| crystal | space group | case | method | average nearest-neighbor outward relaxation at the defect site [Å] | largest atomic shift in the host crystal [Å] |
|---|---|---|---|---|---|
| MgScIr4Ga2 | P4/mmm | neutral Mg vacancy, 32-atom cell | r2SCAN | -0.053 | 0.053 |
| intermetallic Ag2Al3 | R-3m | neutral missing silver atom (V_{Ag}), 35-atom host supercell | r2SCAN | -0.049 | 0.082 |
| Al2Ga6NP7 | Pm | neutral missing phosphorus atom (V_{P}) (site 5 of 7), 32-atom host supercell | r2SCAN | -0.128 | 0.452 |
| Cu2HfSe3 (copper hafnium selenide) | P21/m | neutral missing copper atom (V_{Cu}) (9-fold site), 24-atom host supercell | r2SCAN+D3(BJ) | -0.042 | 0.141 |
| As2BaO8Pt | C2/m | neutral missing oxygen atom (V_{O}) (site 2 of 3), 36-atom host supercell | HSE06 | -0.167 | 0.327 |
| Hf3SnO8 (hafnium tin oxide) | C2/m | neutral missing hafnium atom (V_{Hf}) (site 1 of 2), 36-atom host supercell | HSE06 | 0.100 | 0.293 |
| Al3As3InP | P3m1 | neutral missing aluminum atom (V_{Al}) (site 1 of 3), 32-atom host supercell | r2SCAN | 0.031 | 0.155 |
| ZrV3C4 (zirconium vanadium carbide) | R-3m | neutral missing vanadium atom (Va_{V}) (site 1 of 2), 32-atom host supercell | r2SCAN | 0.053 | 0.077 |
| Rb2PtH6 | Fm-3m | neutral Rb vacancy, 36-atom cell | PBEsol | 0.101 | 0.132 |
| intermetallic W2Rh3Co3 | P-6m2 | neutral missing tungsten atom (V_{W}) (site 1 of 2), 24-atom host supercell | r2SCAN | -0.009 | 0.087 |
| La2Cu3AuAs4 | P-4m2 | neutral La vacancy, 40-atom cell | PBEsol | -0.030 | 0.168 |
| Ga2PAs | Pmc21 | neutral As vacancy (site 1 of 2), 32-atom cell | r2SCAN | -0.174 | 0.730 |
| intermetallic FeNi5 | Amm2 | neutral iron antisite on the nickel site (Fe_{Ni}) (site 3 of 5), 36-atom host supercell | PBEsol | 0.001 | 0.027 |
| GaAl2P3 | P3m1 | neutral Ga vacancy (site 2 of 2), 48-atom cell | r2SCAN | -0.003 | 0.043 |
| Mg2CdZn4O7 | R3m | neutral Mg-on-Zn antisite (site 1 of 4), 42-atom cell | HSE06 | -0.010 | 0.013 |
| Ta4IrCo | P4/mcc | neutral Co-on-Ir antisite, 24-atom cell | r2SCAN | -0.053 | 0.056 |
| Cd3Hg2Se2Te3 | Cm | neutral Cd vacancy (next to 1 Se and 3 Te), 30-atom cell | r2SCAN | -0.240 | 0.265 |
| intermetallic CrPd3 | Fmmm | neutral missing palladium atom (V_{Pd}) (site 1 of 3), 32-atom host supercell | r2SCAN | -0.048 | 0.062 |
| intermetallic In2CuAu3Sn3 | P3m1 | neutral missing indium atom (V_{In}) (4-fold site), 36-atom host supercell | r2SCAN | 0.012 | 0.146 |
| TaSn2SSe5 | P3m1 | neutral S-on-Se antisite (site 5 of 5), 36-atom cell | r2SCAN+D3(BJ) | -0.059 | 0.064 |
| chromium diboride | P63/mmc | neutral missing boron atom (V_{B}) (site 2 of 3), 48-atom host supercell | r2SCAN | -0.098 | 0.098 |
| Y2Pd6P3 (yttrium palladium phosphide) | P31m | neutral phosphorus antisite on the palladium site (P_{Pd}) (10-fold site), 33-atom host supercell | r2SCAN | -0.033 | 0.194 |
| CuGe (copper germanide) | P63/mmc | neutral copper antisite on the germanium site (Cu_{Ge}), 32-atom host supercell | r2SCAN | 0.018 | 0.060 |
| intermetallic ZrV4W | F-43m | neutral missing tungsten atom (Va_{W}), 24-atom host supercell | r2SCAN | 0.077 | 0.138 |